Computed values

Crystal, Symmetry, Theory, Shear modulus [GPa], Young's modulus [GPa], experimental value
Hf4AlC3, P63/mmc, r²SCAN, 144, 340, -
AgPbRu2O7, Imma, r²SCAN, 90, 228, -
KBiTeS, P21/m, r2SCAN+rVV10, 21, 51, -
CsNbSe2, "P63/mmc, hexagonal", r2SCAN+rVV10, 41, 101, -
Ag14Sb12O37, "P1, triclinic", r²SCAN, 37, 98, -
CALGO, "Cmcm, orthorhombic", r²SCAN, 112, 278, -
SmRu2P2, "I4/mmm, tetragonal", r²SCAN, 101, 249, -
Li2ScHfN3, "P21/c, monoclinic", r²SCAN, 133, 312, -
Hf2Bi, "P4/nmm, tetragonal", r²SCAN, 24, 61, -
alpha-quartz germanium dioxide, "P3121, trigonal", r²SCAN, 27, 67, "GeO2 (amorphous): Young's modulus = 43 GPa; GeO2 (rutile structure, P42/mnm): shear modulus = 150.8 GPa (298 K, isotropic average)"
NaRh2Al, "Fm-3m, cubic", r²SCAN, 61, 160, -
Ta3WCo12, "Im-3m, cubic", r²SCAN, 109, 287, -
Sr8MgAl3Nb4O24, "Pm-3m, cubic", r²SCAN, 105, 261, -
Nd24C2O35, "P-1, triclinic", r²SCAN, 44, 119, -
Tl2SrSe2, R-3m, r²SCAN, 14, 35, -
Zr14O3N13, Pm, GGA-PBEsol, 132, 330, -